We ran r2SCAN on hexagonal Zr5Ge3 (space group P63/mcm) and found that its r2SCAN product λ⟨ω²⟩ of EPC constant and mean square phonon frequency is 107 meV² and its logarithmically averaged phonon energy ħω_log is 18.0 meV. We ran r2SCAN on cubic BaNbO3 and found that its r2SCAN product λ⟨ω²⟩ of EPC constant and mean square phonon frequency is 474 meV² and its logarithmic average phonon frequency ω_log in r2SCAN is 38.1 meV. We ran r2SCAN on trigonal La2PBr2 (space group P-3m1) and found that its r2SCAN product λ⟨ω²⟩ of EPC constant and mean square phonon frequency is 76 meV² and its logarithmic average phonon frequency ω_log in r2SCAN is 13.3 meV.